DFT results

We ran vdW-DF-cx on an In substitutional on W (InW) in tungsten molybdenum telluride (WMoTe₄) [P6̄m2] (1 in 4) (remark: doubtful: it includes the strain energy of another functional's geometry) and found that its substitution energy is 1.85 eV. We ran DFT (LDA) on an Al substitutional on Si (AlSi) (site 2 of 2) in α-N₄Si₃ [P31c] (1 in 12) (remark: doubtful: it includes the strain energy of another functional's geometry) and found that its substitution energy is 1.56 eV. When C substituting for N (next to 3 La and 3 Y) in LaY2N3 [P-3m1] (1 in 12) is calculated with SevenNet-l3i5 (machine-learned potential), the substitution energy is 3.44 eV. When a Te substitutional on I (TeI) in indium iodide (InI) [Cmcm] (1 in 12) is calculated with MACE-MPA-0 (machine-learned potential) (remark: doubtful: it includes the strain energy of another functional's geometry), the substitution energy is 1.19 eV. We ran PET-OMat-S (machine-learned potential) on an Al substitutional on Si (AlSi) (next to 4 Hf and 4 Si) in hafnium silicide (HfSi₂) [C2/c] (1 in 20) and found that its substitution energy is 0.16 eV. When a Zr substitutional on Hf (ZrHf) in cubic Laves phase HfMo₂ (1 in 8) is calculated with PET-OMat-S (machine-learned potential), the substitution energy is 0.08 eV. When a Si substitutional on As (SiAs) (6-fold site) in As₂S₃ [C2/m] (1 in 12) is calculated with rVV10 (remark: doubtful), the substitution energy is -0.36 eV. When a N substitutional on O (NO) (site 6 of 6) in β′-MoO₃ (1 in 24) is calculated with DFT (LDA) (remark: doubtful: it includes the strain energy of another functional's geometry), the substitution energy is 4.52 eV. When a Fe substitutional on Co (FeCo) in TaCo₂ intermetallic [Fd3̄m] (1 in 16) is calculated with r²SCAN+rVV10 (remark: doubtful: it includes the strain energy of another functional's geometry), the substitution energy is 0.11 eV. When a Bi substitutional on Mo (BiMo) in zirconium molybdenum sulfide (ZrMoS₄) [P6̄m2] (1 in 4) is calculated with DFT (LDA) (remark: doubtful: it includes the strain energy of another functional's geometry), the substitution energy is 4.05 eV. We ran DFT (r2SCAN) on S substituting for O in CsO2 [I4/mmm] (under -2% of biaxial strain in the (001) plane, 1 in 16) and found that its substitution energy is -0.52 eV. When a Cd substitutional on In (CdIn) (next to 4 P) in AsGa₂In₂P₃ [R3m] (1 in 8) is calculated with DFT-PBEsol (remark: doubtful), the substitution energy is 0.73 eV. When Co substituting for Ag in chalcopyrite AgAlS2 [I-42d] (1 in 8) is calculated with MACE-MPA-0 (machine-learned potential), the substitution energy is 0.84 eV. When a S substitutional on P (SP) in titanium silver zinc phosphide (TiAgZn₃P₄) [P4̄3m] (1 in 16) is calculated with DFT-PBE, the substitution energy is -1.55 eV. We ran DFT-PBE on a P substitutional on O (PO) (site 1 of 3) in lead titanium oxide (PbTiO₃) [Pmm2] (under +0.75% of biaxial strain in the (100) plane, 1 in 18) (remark: doubtful: it includes the strain energy of another functional's geometry) and found that its substitution energy is 5.89 eV. We ran DFT-PBEsol on Nb substituting for Ta (site 1 of 2) in YLuTa2O8 [C2] (1 in 4) and found that its substitution energy is 0.40 eV. We ran DFT-PBE on a S substitutional on O (SO) (site 2 of 5) in cadmium zinc oxide (Cd₂Zn₃O₅) [Cm] (1 in 15) and found that its substitution energy is 1.52 eV. When a C substitutional on P (CP) (next to 1 Al and 3 B) in Al₃B₂P₅ [Cm] (1 in 15) is calculated with LAK (remark: doubtful: it includes the strain energy of another functional's geometry), the substitution energy is 3.58 eV. When a Sb substitutional on Mg (SbMg) in CdMgSSe [P3m1] (1 in 9) is calculated with PBEsol+D3(BJ) (remark: doubtful: it includes the strain energy of another functional's geometry), the substitution energy is 4.22 eV. We ran DFT-PBEsol on a Ga substitutional on Pb (GaPb) in lead niobium oxide (PbNbO₃) [Pm3̄m] (1 in 8) (remark: doubtful) and found that its substitution energy is -0.47 eV. When C substituting for N (site 1 of 2) in TaNbN [P31m] (1 in 9) is calculated with DFT (r2SCAN), the substitution energy is 1.00 eV. We ran DFT-PBE on a Si substitutional on P (SiP) (site 3 of 3) in Al₄As₄In₃P₃ [R3m] (1 in 12) (remark: doubtful: it includes the strain energy of another functional's geometry) and found that its substitution energy is 1.79 eV. We ran PET-OMat-S (machine-learned potential) on an Al substitutional on Si (AlSi) in D03 Fe₃Si (1 in 8) and found that its substitution energy is 0.49 eV. When Si substituting for Ga (site 5 of 5) in Ga5AlSb6 [P1] (1 in 10) is calculated with PET-OMat-S (machine-learned potential), the substitution energy is 1.03 eV. We ran DFT-PBE on a Sn substitutional on Al (SnAl) (site 2 of 2) in indium aluminum nitride (In₂AlN₃) [P3m1] (1 in 6) (remark: doubtful: it includes the strain energy of another functional's geometry) and found that its substitution energy is 3.15 eV. When a N substitutional on Ge (NGe) in magnesium tin germanide (Mg₄SnGe) [P4/mmm] (1 in 4) is calculated with DFT-PBE (remark: doubtful: it includes the strain energy of another functional's geometry), the substitution energy is 1.21 eV. When a Ge substitutional on Al (GeAl) in AlAsIn₂Sb₂ [Imm2] (under -4.5% of biaxial strain in the (001) plane ({001} on the underlying tetragonal axes), 1 in 5) is calculated with PBEsol+D3 (remark: doubtful: it includes the strain energy of another functional's geometry), the substitution energy is 1.02 eV. When As substituting for Se (next to 3 Mo) in WMo2S3Se3 [Cm] (1 in 9) is calculated with PBE+D3(BJ), the substitution energy is 1.30 eV. We ran DFT-PBE on Pt substituting for Co in MoCoAl10 [R-3] (1 in 4) (remark: doubtful: it includes the strain energy of another functional's geometry) and found that its substitution energy is -0.73 eV. When a vanadium substitutional on Mo (next to 6 S) in Mo₂S₃Se [R3m] (1 in 8) is calculated with MACE-MPA-0 (machine-learned potential) (remark: doubtful: it includes the strain energy of another functional's geometry), the substitution energy is 0.37 eV. We ran DFT-PBE on a Zr substitutional on Ta (ZrTa) in tantalum titanium silicide (TaTi₃Si₄) [Pmmm] (1 in 4) and found that its substitution energy is -0.48 eV. We ran DFT (LDA) on Fe substituting for Ta in TaMoS2Se2 [P-6m2] (1 in 4) (remark: doubtful: it includes the strain energy of another functional's geometry) and found that its substitution energy is 1.64 eV.